rhombohedral LiPt2Cu2 intermetallic (R-3m, No. 166) by r2SCAN → magnetization M 0.00 μB per atom